DFT results

When a (016) slab of Ir4CuB3 (Pmmm) is calculated with r²SCAN, the surface energy per unit area is 2.25 J m-2.

We ran r²SCAN on Ba2Cu4ThO8 (Cmmm) and found that its incompressibility is 124 GPa.

We ran r²SCAN on a neutral O vacancy in In2Ga4O9 (P-3c1) and found that its change in net spin moment caused by a single vacancy is 0.00 μB.

We ran r²SCAN+rVV10 on Fe2VSe3 (P21/m) and found that its sliding energy barrier is 2.97 meV/Å^2 and its interlayer sliding barrier (at the harder gap if there are two) is 2.97 meV/Å^2.

We ran r²SCAN+rVV10 on NaCdBi (Pnma) and found that its elongation ratio of the Wulff shape is 1.04, its equilibrium morphology flatness is 1.08, its Wulff area ratio A_{hkl}/A_total for the dominant form is 25 %, its average surface energy of the equilibrium crystal shape is 0.46 J m-2, its nanoparticle formation energy (size 5 nm) is -0.217 eV per atom and its sphericity Ψ of the equilibrium particle shape is 0.95.

We ran r²SCAN on the (21-30) surface of Ta2Cr3Si (P63/mmc) (no spin) and found that its surface energy per unit area is 3.45 J m-2.

When ZrTaN (P4/nmm) is calculated with r²SCAN, the density is 11.15 g/cm3, the formation energy ΔE_cp relative to the most competing phases is 13 meV atom⁻¹, the atomization energy per atom is 7.41 eV per atom and the electronic DOS g(E_F) is 0.58 per eV per atom.

When Sr6CaSn(BO3)6 (R-3) is calculated with HSE, the theoretical minimum direct energy gap is 5.95 eV.